Calculated properties

Ir3NiLa2 (R-3m) / r2SCAN, Reuss's bound at 300 K / bulk modulus (Reuss bound) at 300 K calculated with r²SCAN 159.9 GPa
norbergite-type Al3BO6, temperature: 300 / Boltzmann equation in the hybrid HSE06 / κ_l,avg (HSE06, T = 300 K) 14.7 W/(m·K) / min. principal κ_L (300 K, BTE, HSE06) 12.57 W/(m·K) / κ_L,max/κ_L,min at 300 K (HSE06, BTE) 1.39 / mean relative phonon linewidth at 300 K (BTE, HSE06) 0.92 % / relative weight of the Wigner coherence term in κ_lat at 300 K (BTE with the HSE06 hybrid functional) 5.88 %
CuAgB2Se4 (I-4), temperature: 900, bands: hse06, doping: 19 / Boltzmann transport at a constant relaxation time (r2SCAN's bands fitted to HSE06's, with spin-orbit coupling) / CRTA Seebeck coefficient α at 900 K for 10¹⁹ cm⁻³ electron doping -419 μV/K / electron inertial (conductivity) effective mass at 900 K for n = 10¹⁹ cm⁻³ 0.53 m₀ / electron Fermi-surface complexity factor (carrier density 10¹⁹ cm⁻³, T = 900 K) 2.1 / peak thermoelectric power factor (PF) for electrons at 900 K with a constant relaxation time of 10 fs 76.7 μW/(cm K²) / peak thermoelectric power factor (PF) for electrons along the most favorable axis at 900 K with a constant relaxation time of 10 fs 79.1 μW/(cm K²) / ratio of the maximum n-type power factor along the best axis to the worst-axis power factor at the same carrier concentration and 900 K 1.0
WUO6 (P21/c) / r2SCAN+U, of the electrons alone, at long wavelengths / birefringence 0.193 / refractive index 1.970